Calculated properties

compound  system  method  remark  vacancy formation energy E_f (O2 reference at 0 K, no correction) [eV]
a shorted capacitor of polar (Pca21) HfO2 (111) between Ru(0001) electrodes  6 cation planes thick, hcp Ru strained to fit the film, abrupt single-domain model, polarization counted from cubic fluorite, polarized from bottom to top, with one O vacancy just under cation plane 3 from the bottom (by its place in the cubic fluorite), on a site that is fourfold in the bulk, one per 45 Å², neutral cell  PBEsol on r²SCAN+rVV10 geometries  not checked against measurements  6.20